We ran r2SCAN+rVV10 on 6-atom Ir cluster on α-SiO₂(101) (cristobalite) with a surface F density of 4.9 nm⁻² (energetically best arrangement flat on the substrate) (remark: the flat form isn't level) and found that its net Hirshfeld spin moment on the cluster is 2.1 μB.
When a two-atom system of uncharged Ta and Hg in free space (energies in the center-of-mass system, collision at zero impact parameter, lowest state found) is calculated with scalar-relativistic Hartree-Fock (remark: not checked against measurements), the distance of closest approach (at 300 eV) is 1.016 Å, the distance of closest approach (at 1000 eV) is 0.775 Å and the distance of closest approach (at 3000 eV) is 0.586 Å.
When the reaction Ni(dmap)2* → Ni(CH3N(CH3)CH2C(CH3)O)(dmap)* + H* on Al/Ni-terminated NiAl(110) precovered with 4.9 C2H5 per nm² (1.64 nm² cell, dmap: 1-dimethylamino-2-propoxide) is calculated with RPBE//rev-vdW-DF2 (remark: the barrier may be too high, as the path starts above the reactants' lowest state; the reactant is unbound in this method, so this means little), the activation barrier from the adsorbed reactant is 2.43 eV.
We ran r2SCAN+rVV10 on a SnS-type PbSnSeTe monolayer with Sn and Te on top and Pb and Se on the bottom (diagonal-displacement phase, variable-cell relaxed) (remark: not checked against measurements) and found that its energy relative to the polar form is 0.55 meV per 4-atom cell.